Simulation summary

* Si₀.₅Ge₀.₅(100) with OH and H coadsorbed at the Si and Ge sites, respectively, of every dimer, on alternate sides of the row, W atom (in F5W; bonded to 5 F, and to O of the surface) of the adsorbed product of the step O-H* + WF6 → O-WF5* + HF, adsorbed at a surface density of 0.82 × 10¹⁴ per cm²: PBEsol ΔSCF on r2SCAN+rVV10 geometries (remark: its lab check passed, but had no case like this; one random arrangement of the alloy; its calibration, in a metal, may not carry over; the product may have lower forms; less sure, as electrons probably drifted into a level that the hole pulls down; functionals disagree widely; less sure for a transition metal in a compound) EB(W 4f7/2) (adsorbate-free surface E_vac = 0, calibrated to one experimental line) 39.64 eV
* hydroxylated α-Al₂O₃(0001) termination with 15.3 μ-OH/nm², W atom (in C10H24N3W; bonded to 3 N, and to 3 O of the surface) of the adsorbed product of the step O-H* + W(NtBu)2(NMe2)2 → O-W(NtBu)2(NMe2)* + HNMe2, adsorbed at a surface density of 0.73 × 10¹⁴ per cm²: PBEsol ΔSCF on r2SCAN+rVV10 geometries (remark: its lab check passed, but had no case like this; its calibration, in a metal, may not carry over; the product may have lower forms; less sure for a transition metal in a compound) EB(W 4f7/2) (adsorbate-free surface E_vac = 0, calibrated to one experimental line) 36.85 eV